DFT results

| formula | symmetry | system | method | remark | binding energy (positive if they attract) (F_O(+1) + La_Hf(+1) → F_O–La_Hf(+2)) [eV] |
|---|---|---|---|---|---|
| HfO2 | Pca21 | F on O's site next to La on Hf's site | PBE0 | the host may rearrange around F_O–La_Hf(+2); the host may rearrange around La_Hf(+1) | 0.10 |